First-principles data

Calculations on H2O adsorbed on Si-terminated Mo3Si(110) precovered with 17.7 O per nm² (1.35 nm² cell) with r²SCAN+rVV10//rev-vdW-DF2 (remark: the same calculation in rev-vdW-DF2 missed its lab check on clean surfaces; the surface itself rearranges; the layer rearranges into a lower form than its reference; the layer has a lower arrangement that the search missed; may include a further rebuilding of the surface) yield an adsorption energy (negative if bound) of -1.98 eV.
Calculations on ZrCl4 adsorbed on AlN(0001), with three F for every four top Al atoms (coverage 1.00 per nm², intact) with RPBE-D3//r²SCAN+rVV10 (remark: not checked against measurements; the slab has an unscreened polarization field; a bond of the surface opens) yield an adsorption energy (negative if bound) of -2.83 eV.
With optB88-vdW//rev-vdW-DF2, we obtain for Rh(acac)(CO)2 adsorbed on Rh(111) precovered with 5.1 C2H5 per nm² (1.57 nm² cell, acac: acetylacetonate) (remark: the same calculation in rev-vdW-DF2 missed its lab check on clean surfaces) an adsorption energy (negative if bound) of -1.66 eV and a change in adsorption energy from the clean surface (positive if weaker) of 1.61 eV.
With rev-vdW-DF2, we obtain for RuCl2(CO)3 adsorbed on Ru(0001) precovered with 3.9 Cl per nm² (1.02 nm² cell) (remark: this method missed its lab check on clean surfaces; the layer rearranges into a higher form than its reference, and a lower one may exist) an adsorption energy (negative if bound) of -4.00 eV.
With RPBE//rev-vdW-DF2, we obtain for Al(CH3CH(CH2)CH3)3 adsorbed on Al-terminated RuAl(100) precovered with 13.6 O per nm² (periodic surface cell of 1.61 square nanometres) (remark: the same calculation in rev-vdW-DF2 missed its lab check on clean surfaces; the surface itself rearranges; the layer rearranges into a lower form than its reference; an adsorbed state may be short-lived; the search may have missed a lower arrangement of the layer; may include a further rebuilding of the surface) an adsorption energy (negative if bound) of 0.28 eV.
With ωB97M-V//r²SCAN+rVV10, we obtain for Pt(MeCp)Me3 adsorbed on a free monolayer of WSe2 (coverage 0.66 per nm², intact) (remark: not checked against measurements) an adsorption energy (negative if bound) of -0.70 eV.
With RPBE//rev-vdW-DF2, we obtain for CoCp(CO)2 adsorbed on Co/Si-terminated CoSi(100) precovered with 14.1 Si per nm² (1.56 nm² cell) (remark: the same calculation in rev-vdW-DF2 missed its lab check on clean surfaces; the surface itself rearranges) an adsorption energy (negative if bound) of 0.39 eV and a change in adsorption energy from the clean surface (positive if weaker) of 1.18 eV.
With ωB97M-V//r²SCAN+rVV10, we obtain for WF6 adsorbed on fluorinated bixbyite In2O3(111), with 10.1 F per nm² (coverage 0.56 per nm², intact) (remark: not checked against measurements; one of several forms of this termination; a bond of the surface opens) an adsorption energy (negative if bound) of -1.08 eV.
With HSE06-D3//r²SCAN+rVV10, we obtain for O3 adsorbed on fluorinated MgO(111), with 13.1 bridging F per nm² (coverage 1.09 per nm², intact) (remark: not checked against measurements) an adsorption energy (negative if bound) of -0.15 eV.
With rev-vdW-DF2//r²SCAN+rVV10, we obtain for N2O* on rutile SnO2(110) fluorinated with 4.7 on-top and 4.7 bridging F per nm² (molecular adsorption, coverage 0.78 nm⁻²) (remark: not checked against measurements; depends on the slab's thickness) an adsorption energy (negative if bound) of -0.21 eV.
With vdW-DF2, we obtain for 2,4-pentanedione (enol form) adsorbed on the bare (100) surface of TiC (molecular adsorption, coverage 0.82 nm⁻²) (remark: the same calculation in r2SCAN+rVV10 missed its lab check; a bond of the surface opens) an adsorption energy (negative if bound) of -0.93 eV.
With RPBE//rev-vdW-DF2, we obtain for (CH3)2NNH2 on Ir(111) with 2.5 Me-amd nm⁻² preadsorbed (1.61 nm² cell, Me-amd: N,N'-dimethylacetamidinate) (remark: the same calculation in rev-vdW-DF2 missed its lab check on clean surfaces) an adsorption energy (negative if bound) of 0.68 eV.